{"compound": "elementary step CH3CO* + * → CH3* + CO* on Ru(0001)", "method": "RPBE//rev-vdW-DF2", "activation barrier from the adsorbed reactant [eV]": 1.06}
{"compound": "non-crystalline SiOₓ of composition x = 1.75 (Si40O70 cell)", "system": "one Ar atom", "method": "transition-state theory on rev-vdW-DF2 on r²SCAN+rVV10 geometries", "remark": "not checked against measurements; the glass is a bond-switching model; uncertain by an order of magnitude or more; a real film may be far more permeable", "log10 of the permeability in mol/(m s Pa) (dilute gas, 200 °C, median over 5 cells)": -27.0, "log10 of the permeability in mol/(m s Pa) (dilute gas, 400 °C, median over 5 cells)": -23.1, "log10 of the permeability in mol/(m s Pa) (dilute gas, 900 °C, median over 5 cells)": -19.2}
{"compound": "initially bare Cu(100), after adsorbing 1.0 I per nm²", "system": "removal of one surface atom as CuI(g), 1.01 nm² cell", "method": "RPBE//r²SCAN+rVV10", "remark": "not checked against measurements; an upper bound", "removal energy (at the easiest site found, with any ligands taken from the surface) [eV]": 3.01}
{"compound": "slab model of the orthorhombic Pca21 Hf0.5Zr0.5O2 (111) surface (free-standing, 4 cation layers)", "system": "c-axis polarization, plane-by-plane Hf/Zr alternation, 1×2 surface supercell, 1 extra O²⁻ on the positive surface and as many missing from the negative surface per 91 Å²", "method": "one-shot HSE06 on r²SCAN+rVV10 orbitals and geometries", "remark": "not checked against measurements; the k-mesh can miss a band edge", "electron affinity (from the bulk band edge, polarization's positive face) [eV]": 2.29, "electron affinity (from the bulk band edge, polarization's negative face) [eV]": 2.11}
{"compound": "a-SiO2 (4.1 OH/nm²)", "system": "reaction O-H* + MoF6 → O-MoF5* + HF at a full inhibitor layer of trimethoxy(propyl)silane (bound by Si(nPr)(OMe)3 + H* → SiC5H13O2* + CH4O; 2.8 per nm²), less one molecule per cell,, 10 Pa gas pressure, 1.45 nm² cell", "method": "transition-state theory on rev-vdW-DF2//r²SCAN+rVV10", "remark": "not checked against measurements; one patch of a glass that a learned potential made; the slab has a lower form; with estimated vibrations", "Arrhenius activation energy of the reaction from the adsorbed state (400 °C) [eV]": 1.02, "log10 of the rate constant of the reaction from the adsorbed state in s⁻¹ (400 °C)": 3.4, "log10 of the reverse rate constant in s⁻¹ (400 °C)": 8.3, "log10 of the reaction probability per collision (400 °C)": -9.7}
{"compound": "fluorinated monoclinic HfO2(-111) surface (18.3 F/nm²)", "system": "O atom (bonded to C, and to Hf of the surface) of intact adsorbed acetic acid, coverage = 0.76/nm2", "method": "r²SCAN ΔSCF on r²SCAN+rVV10 geometries", "remark": "not checked against measurements; the surface is metastable, as it has a lower form; a bond of the surface opens", "core-level O 1s binding-energy shift (relative to O bonded to C in gaseous AcOH) [eV]": 1.18, "initial-state part of the O 1s shift (relative to O bonded to C in gaseous AcOH) [eV]": 2.72, "final-state (screening) part of the O 1s shift (relative to O bonded to C in gaseous AcOH) [eV]": -1.54}
{"compound": "aqueous cleavage of the Hf-N bond of Hf(NH2)3-NHHf(NH2)3 (a cluster model of a nitrogen-rich nitride of Hf) by HCl", "system": "explicit solvation by 3 extra waters, 1 molar etchant in preassociated form, bond from metal to entering group formed first", "method": "ωB97M-V/C-PCM//B3LYP-D4", "remark": "this method missed its lab check; the vibrations don't confirm a saddle; includes the metal's uptake of water; the metal may hold too few waters; forms with a further bridge, which can be much lower, were left out", "Gibbs energy of the first transition state relative to the separated reactants (Hf-Cl forms, 25 °C) [kJ/mol]": -409.2}
{"compound": "SiH3(NMe2) adsorbed on W(110), with half a layer of O in threefold hollows (2×1)", "system": "not dissociated, surface concentration 0.88E14 cm-2", "method": "vdW-DF2", "remark": "partly dissociated, with a bond stretched by over 18%; at best metastable, as a reacted form is lower in r2SCAN+rVV10", "shortest bond from adsorbate Si to surface W [Å]": 2.64}